Computed values

* an α-In2Se3-type monolayer of In2Se3, at +2% biaxial strain, uniform polarization reversal at fixed lattice: r²SCAN (remark: not checked against measurements) switching barrier 101.47 meV per 5-atom cell